With r2SCAN+rVV10, we obtain for a single Ir adatom on graphene with its in-plane lattice constant expanded by 3% in both directions (remark: this method missed its lab check on metal adatoms) an adatom adsorption energy E<sub>ads</sub> (gas-phase atom as zero, negative if bound) of -1.442 eV.
With r2SCAN+rVV10, we obtain for a lone Ni ad-atom on Hf(0001) (remark: this method missed its lab check on metal adatoms; the program warned about an electronic state; the slab's magnetism may be an artefact) an adatom adsorption energy E<sub>ads</sub> (gas-phase atom as zero, negative if bound) of -4.856 eV.
Calculations on a lone H ad-atom directly on RuO<sub>2</sub>(110), with no layer in between with rev-vdW-DF2 (remark: not checked against measurements) yield an adatom adsorption energy E<sub>ads</sub> (gas-phase atom as zero, negative if bound) of -3.502 eV.
With RPBE, we obtain for a single W adatom on Ru(0001) with 0.25 ML Zr substituted into the top layer (remark: the same calculation in r2SCAN+rVV10 missed its lab check on metal adatoms; the added element's arrangement is assumed) an adatom adsorption energy E<sub>ads</sub> (gas-phase atom as zero, negative if bound) of -6.886 eV.